Calculated properties

LDA gives the polar Pca2₁ phase of HfO2 with 12.5 cat.% La and compensating vacancies on 3.12% of O sites (+2% biaxial strain relative to the polar phase's (111) plane, lowest-energy orientation for this phase, one Hf28La4O62 SQS cell) (remark: not checked against measurements; the best-oriented polar phase is strongly distorted) an E − E(monoclinic film) of -13.1 meV per formula unit.
optB88-vdW//rev-vdW-DF2 predicts that the reaction SiH3CH3* → SiH2CH3* + H* on Si-terminated MnP-type RhSi(011) (axes b < a < c) precovered with 4.4 CH2CHCH2 per nm² (surface cell area 1.58 nm²) (remark: the same calculation in rev-vdW-DF2 missed its lab check on clean surfaces' barriers; the barrier may be too high, as the path starts above the reactants' lowest state; the saddle is mainly another motion than the bond's breaking; it binds differently on the clean surface) has a TS energy shift, covered minus clean surface, gas-referenced of 0.97 eV.
PBEsol ΔSCF on r2SCAN+rVV10 geometries gives a surface Ge atom (bonded to O and 2 Ge, and to F of the adsorbate; 1.7 Å below the adsorbate-free surface's top heavy atom) beside reacted ClF3 (split into ClF (with no bond to the surface) and 2 × F (on Ge)) on Ge(100)(2×1) with 0.5 ML OH and 0.5 ML H paired on each dimer, with OH confined to one side of the row (adsorption density 0.78 nm⁻²) (remark: a 3p hole stands in for the 3d one; other products may be lower) a Ge 3d5/2 core-level binding energy (CLBE, from the surface's pre-adsorption vacuum level, aligned to one measured peak) of 35.01 eV and a Ge 3d5/2 relative binding energy (substrate line set to zero) of 1.14 eV.
r2SCAN+rVV10//rev-vdW-DF2 predicts that SiH2CH3 adsorbed on the PF3-precovered Si-terminated Mo3Si(110) surface (3.7 PF3/nm²) (surface cell area 1.35 nm²) (remark: the same calculation in rev-vdW-DF2 missed its lab check on clean surfaces; the layer rearranges into a higher form than its reference, and a lower one may exist) has a formation energy relative to CH4(g), SiH4(g) and H2(g) of -0.75 eV and an E_ads − E_ads(clean surface), positive if weaker of 0.45 eV.